When a neutral magnesium vacancy in Mg1 S2 Sc1 (R-3m) (calculated in a cell of 28 atoms) is calculated with LDA, the DOS near E_F (about ±0.4 eV) is 0.411 states/eV per atom. We ran GGA-PBEsol on a neutral Sc-on-Zn antisite (6-fold site) in Sc2Au2Zn3 (C2/m) (28-atom cell) and found that its DOS near E_F (about ±0.4 eV) is 0.544 states/eV per atom. We ran GGA-PBEsol on the (010) face of Ca3 Ga2 Ge2 (Immm) (d_slab = 11.1 Å) and found that its surface energy is 1.05 J/m2. We ran HSE03 on the (001) surface of NbFeGe (Pnma) (10.5 Å film) and found that its net magnetization is 0.98 μB/atom. When Sb1 Ti5 (Cmmm) is calculated with GGA-PBEsol (remark: without LO-TO splitting), the highest-frequency Γ mode without LO–TO splitting is 281 cm-1. We ran r2SCAN+rVV10 on a neutral Ni-on-Mg antisite in MgNi3B (Pm-3m) (35-atom cell) (remark: doubtful: the average over energy may be far from the value at the Fermi level itself, and can even change the other way) and found that its DOS near E_F (about ±0.4 eV) is 0.627 states/eV per atom. We ran PET-OMat-S (machine-learned potential) on a carbon-for-phosphorus substitution in Cu1 P1 S1 (Pnma) (substituted fraction x = 1/8) and found that its substitution energy is 2.18 eV. When a neutral palladium vacancy (11-fold site) in Pd5 S1 Sc1 (P4/mmm) (calculated in a cell of 28 atoms) is calculated with r2SCAN+rVV10+SOC, the DOS near E_F (about ±0.4 eV) is 0.398 states/eV per atom. When the (101) face of Au1 Ga1 Se2 (I-42m) (d_slab = 10.3 Å) is calculated with HSE, the IP is 6.49 eV. We ran HSE on Fe2 O4 Y1 (P2/m) (remark: doubtful: the cells may differ in a second way, such as a distortion that only some of them made, so their differences needn't come from the stated change) and found that its calculated max. energy gap near E_F is 1.408 eV, its calculated occupied-unoccupied gap is 1.353 eV and its largest on-site spin moment is 3.811 μ_B. We ran r2SCAN+rVV10 on the (11-20) face of Ni1 Ru1 Si2 Ta2 (R3m) (d_slab = 10.2 Å) and found that its IP is 4.44 eV. We ran r2SCAN+D3(BJ) on the (010) face of Cl1 F2 Ge1 K1 (P21/m) (d_slab = 11.7 Å) and found that its IP is 6.32 eV.